Computed values

Rb4ScCr2F12 in I41md was studied in HSE06, where its computed smallest valence-to-conduction band separation at the same k-point equals 4.03 eV and its ρ equals 3.82 g/cm3. RbCr2Cl5 in P4/mmm was studied in PBE, where its computed smallest valence-to-conduction band separation at the same k-point equals 0.89 eV. K2ThCl6 in P-3 was studied in HSE06, where its computed smallest valence-to-conduction band separation at the same k-point equals 6.26 eV. Within r²SCAN+U, Li2Fe3VO8 in Imm2 is found to have a computed smallest valence-to-conduction band separation at the same k-point of 2.08 eV. Within HSE06, Hf2SCl2 in R-3m is found to have a computed smallest valence-to-conduction band separation at the same k-point of 0.46 eV. Li4NF in P4/nbm was studied in HSE06, where its computed smallest valence-to-conduction band separation at the same k-point equals 3.06 eV, its ρ equals 1.80 g/cm3 and its energy above the lowest-energy combination of other phases equals 33 meV per atom. Li2ZnO2 in Cm was studied in HSE06, where its computed smallest valence-to-conduction band separation at the same k-point equals 4.08 eV, its ρ equals 3.76 g/cm3 and its energy above the lowest-energy combination of other phases equals 43 meV per atom. Within HSE06, Li7Ge2AsO10 in C2/m is found to have a computed smallest valence-to-conduction band separation at the same k-point of 5.53 eV. Within HSE06, Na2La2O2Br5 in C2/m is found to have a computed smallest valence-to-conduction band separation at the same k-point of 3.75 eV. Within HSE06, monoclinic strontium zinc tungstate is found to have a computed smallest valence-to-conduction band separation at the same k-point of 4.78 eV. Within HSE06, dicalcium germanide in Pnma is found to have a computed smallest valence-to-conduction band separation at the same k-point of 0.70 eV. Within HSE06, BaSrSi2O6 in P21 is found to have a computed smallest valence-to-conduction band separation at the same k-point of 6.35 eV.